Computed values

Calculations on LaTi2Si2C in P4/mmm with GGA-PBEsol yield a bulk modulus B0 of 138 GPa.

Calculations on MoLuO₄Cl in P1̄ with HSE06 hybrid DFT yield a calculated Eg (direct) of 4.565 eV.